compound, space group, functional, density [g/cm³], mean distance to the nearest neighbour [Å], lattice constant a [Å], lattice constant c [Å], mean distance from the Pd site to its first shell of neighbours [Å]
Ge3 Pd4 Si1, #107, DFT (PBE), 8.862, 2.559, 4.932, 10.35, 2.732